DFT results

When In substituting for Pt (next to 2 S and 4 Se) in Pt2SSe3 (Pm) (25% In) is calculated with PBE+D3(BJ), the unit-cell parameter a is 4.890 Å, the b-axis length is 3.786 Å, the cell length c is 6.533 Å, the average distance from the impurity site to the 6 nearest atoms is 2.683 Å and the relative change in mean atomic volume is 5.041 %.
We ran LDA on substitutional tin on the indium site (SnIn) in rhombohedral InGa2AlO6 (#146) (site fraction 1/4) and found that its unit-cell parameter a is 5.043 Å, its cell length c is 13.47 Å, its average distance from the impurity site to the 6 nearest atoms is 2.168 Å and its relative change in mean atomic volume is 0.792 %.
When orthorhombic In3GaP4 (#38) is calculated with PBEsol, the unit-cell parameter a is 4.078 Å, the b-axis length is 8.162 Å and the cell length c is 11.55 Å.
When rhombohedral Al2PAs (#160) is calculated with PBE, the unit-cell parameter a is 3.972 Å and the cell length c is 38.90 Å.
When Al6P5As (P-4m2) is calculated with PBEsol, the unit-cell parameter a is 3.892 Å and the cell length c is 16.50 Å.
We ran r²SCAN on substitutional selenium on the arsenic site (SeAs) (site 4 of 5) in monoclinic In6PAs5 (#6) (site fraction 1/10) and found that its unit-cell parameter a is 7.500 Å, its b-axis length is 4.319 Å, its cell length c is 10.55 Å, its average distance from the impurity site to the 4 nearest atoms is 2.752 Å and its relative change in mean atomic volume is 1.668 %.
We ran PBE+D3(BJ) on trigonal WVS2Se2 (#156) and found that its unit-cell parameter a is 3.214 Å and its cell length c is 12.19 Å.
We ran PBE on trigonal GeSiO4 (#150) and found that its unit-cell parameter a is 5.163 Å, its cell length c is 8.955 Å and its crystallographic density D_x is 2.647 g/cm^3.
When Sb substituting for Se (next to 3 Mo) in NbMoSe4 (P-6m2) (25% Sb) is calculated with rev-vdW-DF2, the unit-cell parameter a is 3.400 Å, the average distance from the impurity site to the 3 nearest atoms is 2.827 Å and the relative change in mean atomic volume is 1.609 %.
When tetragonal tungsten(VI) oxide (#113) is calculated with PBE, the unit-cell parameter a is 7.650 Å and the cell length c is 3.923 Å.
When O substituting for N (site 1 of 2) in β-Si3N4 (P63/m) (1 in 16) is calculated with LDA, the unit-cell parameter a is 7.527 Å, the cell length c is 2.948 Å, the average distance from the impurity site to the 3 nearest atoms is 1.788 Å and the relative change in mean atomic volume is 0.564 %.
We ran PBEsol on wurtzite MgO (P63mc) and found that its unit-cell parameter a is 3.301 Å, its cell length c is 5.015 Å, its crystallographic density D_x is 2.828 g/cm^3, its average nearest-neighbor distance is 1.974 Å and its average distance between Mg and its 4 nearest neighbours is 1.979 Å. Experiment gives MgO (periclase, Fm-3m) a density of 3.6 g/cm³ (298 K).
When substitutional germanium on the silicon site (Ge_{Si}) in tetragonal HfVSi (#129) (site fraction 1/8) is calculated with r²SCAN, the unit-cell parameter a is 3.649 Å, the cell length c is 7.156 Å, the average distance from the impurity site to the 9 nearest atoms is 2.664 Å and the relative change in mean atomic volume is 0.432 %.
We ran r²SCAN on rhombohedral Ga3Al2N5 (#160) and found that its unit-cell parameter a is 3.147 Å and its cell length c is 38.56 Å.
When hexagonal HfTaN2 (#187) is calculated with PBEsol, the unit-cell parameter a is 3.017 Å and the cell length c is 5.507 Å.
We ran PBEsol on N substituting for O (site 4 of 5) in MgZn4O5 (R3m) (20% N) and found that its unit-cell parameter a is 3.218 Å, its cell length c is 40.30 Å, its average distance from the impurity site to the 4 nearest atoms is 2.015 Å and its relative change in mean atomic volume is 1.690 %.
We ran PBEsol on substitutional boron on the silicon site (BSi) (site 1 of 2) in orthorhombic GeSi3O8 (#65) (site fraction 1/6) and found that its unit-cell parameter a is 6.041 Å, its b-axis length is 6.006 Å, its cell length c is 5.437 Å, its average distance from the impurity site to the 6 nearest atoms is 1.829 Å and its relative change in mean atomic volume is -0.219 %.
When rhombohedral InAl2GaS6 (#146) is calculated with LDA, the unit-cell parameter a is 6.142 Å and the cell length c is 16.53 Å.
When substitutional sulfur on the nitrogen site (SN) in rhombohedral Al6C3N2 (#166) (site fraction 1/6) is calculated with PBE, the unit-cell parameter a is 3.309 Å, the cell length c is 41.05 Å, the average distance from the impurity site to the 4 nearest atoms is 2.332 Å and the relative change in mean atomic volume is 3.430 %.
When trigonal Cu6SeS5 (#156) is calculated with PBE, the unit-cell parameter a is 3.831 Å and the cell length c is 16.73 Å.
When cubic RuRhGa2 (#225) is calculated with PBEsol, the unit-cell parameter a is 5.976 Å.
When substitutional iron on the iridium site (FeIr) in pyrite iridium oxide (site fraction 1/8) is calculated with PBEsol, the unit-cell parameter a is 4.841 Å, the average distance from the impurity site to the 6 nearest atoms is 1.927 Å and the relative change in mean atomic volume is -2.168 %.
When trigonal Mo2Ta2CN3 (#156) is calculated with PBE, the unit-cell parameter a is 2.925 Å and the cell length c is 11.50 Å.
When tetragonal niobium phosphide (#109) is calculated with LDA, the unit-cell parameter a is 3.304 Å, the cell length c is 11.22 Å, the crystallographic density D_x is 6.717 g/cm^3, the average nearest-neighbor distance is 2.506 Å and the minimum distance between any two atoms is 2.506 Å. Experimentally, it has a = 3.33, c = 11.38 Å (NbAs type) and a density of 6.54 g/cm³ (β, X-ray).